{"formula": "Pb7S4Se3", "sg": "R-3m, No. 166", "case": "R-3m site ordering, fraction of unlike pairs = 14%", "xc": "DFT-PBE", "volume [Å³ per atom]": 28.3}
{"formula": "HfSi2O6", "sg": "C222, No. 21", "xc": "DFT-PBE", "lattice constant a [Å]": 5.213, "lattice constant b [Å]": 9.901, "lattice constant c [Å]": 6.020, "density [g/cm³]": 3.534, "mean distance to the nearest neighbour [Å]": 1.664, "shortest distance from Hf to its first shell of neighbours [Å]": 1.947}
{"formula": "D022 TaAl3", "case": "pressure: 8 GPa", "measured": "TaAl3 (I4/mmm) at ambient pressure: band gap = 0 eV (metallic, no gap)", "xc": "DFT-PBEsol", "computed band gap [eV]": 0.00}
{"formula": "MoVS3Se", "sg": "P3m1, No. 156", "case": "-1.2% (0001) biaxial strain", "xc": "PBE+D3(BJ)", "lattice constant a [Å]": 3.141, "lattice constant c [Å]": 11.98, "density [g/cm³]": 5.223, "mean distance to the nearest neighbour [Å]": 2.383, "shortest distance from Mo to its first shell of neighbours [Å]": 2.384, "longest distance from Mo to its first shell of neighbours [Å]": 2.514}
{"formula": "BaSrHfSnO6", "sg": "P4_2/mmc, No. 131", "xc": "DFT-PBE", "remark": "doubtful: it includes the strain energy of another functional's geometry", "energy relative to the F-43m order [meV/atom]": 7.193}
{"formula": "brownmillerite Sr2In2O5", "sg": "Ima2", "xc": "optB88-vdW", "remark": "doubtful", "hole mass (harmonic mean over directions) [m_e]": 0.788}
{"formula": "S", "sg": "P3_221, No. 154", "case": "-0.75% (0001) biaxial strain", "xc": "HSE06@PBE", "computed smallest direct gap [eV]": 3.044}
{"formula": "ZnGeCSe", "sg": "I212121", "xc": "WC", "remark": "doubtful: the gap is so narrow that the bands may be crossed or inverted", "computed smallest direct gap [eV]": 0.727}
{"formula": "Ge3Si", "sg": "P3m1", "case": "+2.4% uniaxial strain along [11-20]", "xc": "Tersoff (force field)", "energy relative to the unstrained cell [meV/atom]": 5.625, "uniaxial stress, positive in tension [GPa]": 3.419}
{"formula": "Li-Ca-Sn compound LiCaSn", "sg": "P-6m2, No. 187", "xc": "DFT-r2SCAN", "volume [Å³ per atom]": 25.0}
{"formula": "Sc4AlGaN6", "sg": "P4/nmm", "xc": "DFT-PBEsol", "volume [Å³ per atom]": 10.5}
{"formula": "cadmium zinc sulfide (CdZn2S3)", "sg": "I-4m2, No. 119", "case": "+1% (001) biaxial strain", "xc": "Stillinger-Weber (force field)", "energy relative to the unstrained cell [meV/atom]": 1.662, "mean in-plane stress, positive in tension [GPa]": 1.228}